Simulation summary

formula, symmetry, case, method, remark, result
4H-SiC(0001) with bilayer steps and an adsorbed H layer, -, "reaction SiH2(g) + H* → SiH3* (insertion in a surface bond) at a surface C atom at a step's edge, lateral cell area of 2.62 nm²", transition-state theory on HSE06-D3(BJ)//r2SCAN+rVV10, not checked against measurements; a barrierless path may exist, "base-10 logarithm of the rate constant (s⁻¹) at 1100 °C, with the adsorbed state as the initial state 9.6"
"Si₀.₅Ge₀.₅(100)-(2×1) precovered with 1 ML H (one per dimer atom), after adsorptive uptake of 13.1 O/nm²", -, "removal of one surface atom as SiO(g), A = 1.23 nm² per surface cell", r2SCAN+rVV10, "not checked against measurements; a rebuilt layer, which a real surface needn't reach; an upper bound; one random arrangement of the alloy", "removal energy at the easiest site found, with any ligands taken from the surface 5.70 eV"
anatase TiO₂/SiO₂ (001) superlattice, -, "alternating 1 and 1 cation layers, stress-free, space group I4̄m2, axes of the ideal anatase cell with a ≤ b", DFT (LDA), the same calculation in r2SCAN+rVV10 missed its lab check, soft phonon frequency for polarization along a 395 1/cm; frequency of the soft mode polarized along b 395 1/cm; ω_soft (E ∥ c) 473 1/cm; relative contribution of the soft mode to the lattice dielectric constant along a 0.21; soft-mode fraction of the ionic dielectric constant along b 0.21; soft-mode dielectric strength normalised to the sum over all polar phonons (E ∥ c) 0.62
beta-Ga₂O₃, -, "point defect Cᵢ, charge +4, Cs symmetry, local vibrational mode: the 2nd highest of 4 found about its light atoms", DFT-r2SCAN, "its lab check passed, but had no case like this; further local modes may be missing", harmonic frequency 1377 1/cm; harmonic LVM frequency (defect carbon as ¹³C instead of ¹²C) 1338 1/cm
dissociative electron capture by Sn(CF₃) to form Sn + CF₃⁻ in the gas phase, -, -, ωB97M-V//ωB97X-D3(BJ), not checked against measurements; an atom's spin-orbit lowering may be too small, thermodynamic energy threshold E_thr at 0 K 0.53 eV
"NiSi(010) (Pnma, b < a and b < c) with 0.9 H atoms per nm² adsorbed on the clean surface", -, "reaction 1/2 H2(g) → H(surface), A = 1.13 nm² per surface cell", RPBE//r2SCAN+rVV10, not checked against measurements; the starting surface has a lower form, ΔEr averaged over coverage from 0 to this value -0.45 eV
a-InGaZnO₄ obtained at a quenching rate of 270 K ps⁻¹, -, "Zn atom (neighbours O at 1.91, 1.99 and 2.03 Å; H at 1.69 Å; nearest metal In at 3.05 Å; 1.69 Å from the defect) at an O vacancy holding two H (charge +2; as one H on metal and a hydroxyl; the missing O was bonded to 1 In, 1 Ga and 2 Zn; nearest metals Ga at 1.8 Å, Zn at 2.1 Å, In at 2.3 Å, Zn at 2.5 Å and Zn at 3.3 Å)", HSE06 ΔSCF on r2SCAN geometries, "not checked against measurements; a learned potential made the glass; without the cell's charged background, about 0.2 eV higher per unit of positive charge", ΔBE(Zn 2p) relative to the Zn mean in the defect-free film 0.31 eV
amorphous In-Zn-O with In:Zn = 2:1, -, "Zn atom (neighbours O at 1.92, 1.99 and 2.07 Å; H at 1.61 Å; nearest metal Zn at 2.74 Å; 1.61 Å from the defect) at interstitial H (charge -1; as H on metal; nearest metals Zn at 1.6 Å, Zn at 1.7 Å, In at 3.0 Å, Zn at 3.3 Å and In at 3.4 Å)", LAK on r2SCAN geometries, such values missed their lab check; a learned potential made the glass; usually not the lowest form at this charge, ⁶⁷Zn quadrupole coupling constant (C_Q) -23.3 MHz; η (EFG) 0.52
the reaction Rh(C2H4)2(Cp)* → Rh(cyclo[CCHCHCHCH])(C2H4)2* + H* on Al/Rh-terminated RhAl(110), -, -, r2SCAN+rVV10//rev-vdW-DF2, the same calculation in rev-vdW-DF2 missed its lab check, Ea from the adsorbed reactant 0.47 eV; TS energy vs. gas-phase reactant -0.48 eV
the gas-phase dissociation HfCl3(SMe) → HfCl2(SMe) + Cl, -, -, B2GP-PLYP-D3(BJ)//ωB97X-D3(BJ), not checked against measurements, BDE at 0 K 5.36 eV
saddle point for C migration into the Ru(0001) surface, -, "between the most favorable site in the first 2.15 Å below the surface and the most favorable one 2.15–4.3 Å down, 1.7 C atoms/nm²", rev-vdW-DF2, -, height of the carbon atom over the uppermost atoms of the pristine surface -2.02 Å; nearest-neighbor C–Ru distance 1.82 Å; net Bader charge of C -0.54 e
transition state in the aqueous cleavage of the Si-H bond of Si(SiH3)(SnH3)(OH)-H (a cluster model of SiGeSn) by water, -, "3 further explicit waters, in pure water, direct path with no adduct; at this point: Si-O forms, Si-H breaks and 3 H transfers", B3LYP-D4/C-PCM, -, length of the Si–H bond to the leaving group 1.713 Å; magnitude of the unstable-mode frequency 652 1/cm; length of the forming Si–O bond 1.702 Å; forming bond–leaving group bond angle 85 °
bare alpha-Al₂O₃ (0001), -, "F atom (in F4Mo; bonded to Mo; one of 3 alike) of reacted MoF6 (split into F4Mo (on Al and O) and 2 × F (on Al)), at a coverage of 0.73/nm²", r2SCAN ΔSCF on r2SCAN+rVV10 geometries, "its lab check passed, but had no case like this; other products may be lower; less sure, as electrons probably drifted into a level that the hole pulls down", "F 1s binding energy (referenced to the vacuum level of the adsorbate-free surface, calibrated to one measured line) 690.06 eV"
hydrolysis of the Ge-H bond of Ge(SiH₃)₃-H (SiGe cluster model) in water, -, "neat H₂O, direct path not via an adduct, 3 added explicit H₂O", ωB97M-V/C-PCM//B3LYP-D4, this method missed its lab check; the change with temperature is unreliable; ωB97M-V's barriers for Ge and SiGe are far above those from measured etch rates, log10 of the per-bond transition state theory rate in s⁻¹ at 80 °C in pure H2O -20.8; log10 of the per-bond transition state theory rate in s⁻¹ at 160 °C in pure H2O -15.9
splitting of surface-bound N₂H₄ into 2 surface-bound NH₂ fragments on the (110) face of molybdenum already carrying 2.7 CH₂CHCH₂ per square nanometer, -, lateral cell area: 1.12 nm², rev-vdW-DF2, not checked against measurements, reaction energy for separately adsorbed reactants and products -3.02 eV
"amorphous Si₂N₂O slab bearing NH₂ (1.7 nm⁻²), OH (3.4 nm⁻²) and NH (3.4 nm⁻²)", -, "reaction Ru(tmm)(CO)3 → Ru(tmm)(CO)2* + CO (Ru(tmm)(CO)3 = tricarbonyl(trimethylenemethane)ruthenium) at a full inhibitor layer of (dimethylamino)trimethylsilane (bound by SiMe3(NMe2) + H* → SiC3H9* + C2H7N; 2.5 per nm²), cell footprint 1.18 nm², gas pressure set to 10 Pa", transition-state theory on HSE06-D3(BJ)//r2SCAN+rVV10, "not checked against measurements; a spectator ligand has slipped on or left its metal; from a constrained structure, not a true saddle; its edge-sharing tetrahedra may be unusually reactive; one patch of a glass that a learned potential made; the slab has a lower form; with estimated vibrations", "Arrhenius activation energy at 250 °C, relative to the adsorbed state 2.75 eV; log10[k(250 °C)/s⁻¹] for the adsorbed precursor state reacting -12.8; log10 of the backward rate constant (s⁻¹) at 250 °C 10.6; log10 of the reactive sticking coefficient at 250 °C -26.9"
methylated amorphous SiO₂ with 2.8 Si-CH₃/nm² and 1.4 OH/nm² (model of SiOCH), -, "reaction OH* + HexSH → C6H13S* + H2O (HexSH = hexanethiol), cell footprint 1.45 nm², gas pressure set to 10 Pa", transition-state theory on r2SCAN+rVV10, this method missed its lab check on sticking probabilities; one patch of a glass that a learned potential made; the slab may have a lower form, "log₁₀ of the net reaction rate per surface site (s⁻¹) at 150 °C, side reactions ignored -12.1; log₁₀ of the net reaction rate per surface site (s⁻¹) at 250 °C, side reactions ignored -10.1; log₁₀ of the net reaction rate per surface site (s⁻¹) at 350 °C, side reactions ignored -8.7; log₁₀ of the net reaction rate per surface site (s⁻¹) at 450 °C, side reactions ignored -7.7"
cyclo[CH(SiI₃)CHCHCHCH]* dissociation to (Cp)* and SiI₃* over Si-terminated C49 TiSi₂(021) (indexed with a < c < b), -, -, RPBE//rev-vdW-DF2, not checked against measurements; the surface itself rearranges; an adsorbate has partly split, reaction energy for separately adsorbed reactants and products -0.12 eV
hydroxylated MgO(111) surface with 13.1 bridging OH groups per nm², -, "Cl atom (no bond to the surface; accepting 3 H bonds from O) of reacted HCl (split into Cl (with no bond to the surface) and H (on O)), at a coverage of 1.09/nm²", PBEsol ΔSCF on r2SCAN+rVV10 geometries, not checked against measurements; other products may be lower, Cl 2p3/2 core-electron binding energy shift (ΔCEBE) relative to Cl bound to H in an isolated HCl molecule -6.82 eV
gas-phase reaction ZnMe(OMe) → ZnMe + OMe, -, -, a collision-limit estimate on ωB97M-V//PBE0-D3(BJ), not checked against measurements, log10 of an upper bound on the high-pressure rate constant in s⁻¹ at 200 °C -21.8; log10 of an upper bound on the high-pressure rate constant in s⁻¹ at 300 °C -14.9; log10 of an upper bound on the high-pressure rate constant in s⁻¹ at 400 °C -10.1
"fluorinated wurtzite ZnO(10-10), with 11.9 F per nm²", -, "ligand transfer F* + TiCl4 → Cl* + TiFCl3, which hands Cl to a top Zn atom (originally bonded to 4 F and 1 O), 1.34 nm² cell", r2SCAN+rVV10, "the surface is metastable, as it has a lower form", "length of the Cl–Zn bond formed in the reaction, in the product geometry 2.26 Å"
tetragonal BaMg₂Pb₂, "P4/nmm, #129", geometry optimized at the r²SCAN level, HSE06 + Boltzmann transport with a constant mean free path, not checked against measurements, "transverse orbital magnetoresistance ratio averaged over three axes for field times mean free path of 100 T nm 2.4 %; transverse orbital magnetoresistance ratio averaged over three axes for field times mean free path of 1000 T nm 110 %; relative resistivity change from orbital motion in a longitudinal magnetic field, averaged over three axes at Bℓ = 100 T nm 1.4 %; relative resistivity change from orbital motion in a longitudinal magnetic field, averaged over three axes at Bℓ = 1000 T nm 23 %"
gas-phase dissociation BMe(NEtMe) → BMe + NEtMe, -, -, r2SCAN-D4//ωB97X-D3(BJ), not checked against measurements, BDE at 0 K 4.30 eV
CuAu-I ordered InGaAs₂, "P4̄m2, #115", "point defect V(In), spin state with total moment 1 μB for defect charge 0 and 2 μB for defect charge -1", HISS, one vibration describes it poorly; such values missed their lab check, "ħΩ (charge 0, 0/-1 configuration coordinate) 8 meV; Huang–Rhys factor S for relaxation in charge state -1 from the geometry of charge state 0 59; ħΩ (charge -1, 0/-1 configuration coordinate) 9 meV; spectral width of the emission at T = 0 K (e⁻ capture, initial q = 0) 0.16 eV"